Calculated properties

PBEsol run on Au1 Ca2 Pt1 (P4/mmm) finished: ρ_0λ within the basal plane = 12.42 10⁻¹⁶ Ω m², c-axis resistivity–mean free path product = 13.87 10⁻¹⁶ Ω m², ν_H = 0.309, longitudinal wave velocity of the polycrystalline aggregate = 3.400 km s⁻¹, S-wave velocity of the polycrystalline material = 1.787 km s⁻¹, Debye temperature Θ_D from the average sound velocity = 213.9 K
r²SCAN run on Sc2SbSe (P4/mmm) finished: ρ_0λ within the basal plane = 17.18 10⁻¹⁶ Ω m², c-axis resistivity–mean free path product = 16.55 10⁻¹⁶ Ω m²
PBEsol run on Nb3Mo2Pd (P4/mmm) finished: ρ_0λ within the basal plane = 11.15 10⁻¹⁶ Ω m², c-axis resistivity–mean free path product = 10.14 10⁻¹⁶ Ω m², ν_H = 0.368, longitudinal wave velocity of the polycrystalline aggregate = 5.562 km s⁻¹, S-wave velocity of the polycrystalline material = 2.544 km s⁻¹, Debye temperature Θ_D from the average sound velocity = 336.5 K
r²SCAN run on Cd1 Sc1 Se2 (R3̄m) finished: ρ_0λ within the basal plane = 27.60 10⁻¹⁶ Ω m², c-axis resistivity–mean free path product = 11.24 10⁻¹⁶ Ω m²